DFT (PBEsol) gives Cr3CP (space group Cmcm) (spins alternating (100) planes) a density of states within about 0.4 eV of the Fermi level of 1.014 states/eV per atom, a largest spin moment on one atom of 0.200 μB and an energy relative to the ferromagnetic start of 0.81 meV per Cr atom.
DFT (r2SCAN) gives Fe3Pd3Pt2Ni2 (space group Pm) a net moment of 1.25 μB per atom.